silver copper tin telluride Ag2CuSnTe4 [I-42m, tetragonal], (100) surface plane, t_film = 6.1 Å
functional: HISS
WF: 5.58 eV

D03 AlV3, Va_V^0 defect (next to 8 V), V-rich case, periodic cell with 32 atoms
functional: SCAN+rVV10
remark: doubtful: it includes the strain energy of another functional's geometry
defect formation enthalpy ΔHf: 1.77 eV

tantalum chromium carbide Ta3CrC4 [P4/mmm, tetragonal]
functional: HSE03
density of states within about 0.4 eV of the Fermi energy: 0.256 states/eV per atom
spin polarization ratio near the Fermi energy: 17.19 %
highest spin moment of any atom: 2.477 Bohr magnetons

tin ruthenium phosphide Sn4RuP4 [P1, triclinic]
functional: r2SCAN meta-GGA
atomic volume: 22.1 Å³/atom

Sb2Se2Te [R-3m, rhombohedral], Nb_Sb defect, substitution level 1/14
functional: DFT-LDA
remark: doubtful: the moment doesn't fit the electron count, so bands are partly filled on this k-mesh
total spin magnetic moment of the cell: 1.899 Bohr magnetons
highest spin moment of any atom: 0.836 Bohr magnetons

perovskite sodium iron trifluoride (100) surface, t_film = 11.3 Å
functional: PBEsol+DMFT
maximum long-time d-shell magnetic moment in the paramagnetic phase: 3.918 Bohr magnetons
largest instantaneous d-shell magnetic moment: 3.929 Bohr magnetons

Cd5S3Se2 [Cm, monoclinic], P_S defect (site 1 of 2), substitution level 1/9
functional: r2SCAN meta-GGA
unit cell dimension a: 7.309 Å
cell parameter along the b axis: 21.22 Å
c-axis length: 4.221 Å
mean distance between the dopant and its 4 nearest neighbours: 2.505 Å
relative change in volume per atom: 0.005 %

platinum palladium silicide PtPdSi [Pnma, orthorhombic], Va_Si^0 defect, relative to the pure elements, supercell of 24 atoms
functional: GGA-PBEsol
defect formation enthalpy ΔHf: 2.91 eV

orthorhombic CuGeO3 [Pmma], Pt substituting for Ge, 1 in 8
functional: HSE06+D3(BJ)
remark: not the ground state; doubtful: it includes the strain energy of another functional's geometry
ΔE_sub: 7.52 eV

intermetallic RuPt3 [P4/mmm, tetragonal]
functional: HSE06 hybrid DFT
calculated bandgap: 0.00 eV

pyroxene-type iron metagermanate (001) surface, t_film = 5.0 Å
functional: GGA-PBEsol
highest spin moment of any atom: 3.282 Bohr magnetons

Au4Cu2Zn3, (001) film, about 12 Å thick (on the ordered crystal's own axes)
functional: HISS
calculated bandgap: 0.00 eV